Computed values

r2SCAN+rVV10 predicts that an In atom (bonded to Ni of the surface) of reacted InCl3 (split into In (on Ni) and 3 × Cl (on Si)) on bare NiSi(010), in the setting Pnma, whose b is the shortest axis (coverage 0.89 per nm²) (remark: the thin slab distorts; the surface is metastable, as it has a lower form; other products may be lower) has an indium–nickel bond distance to the surface of 2.56 Å and a height z (z = 0 at the top heavy atom of the adsorbate-free surface) of 2.3 Å.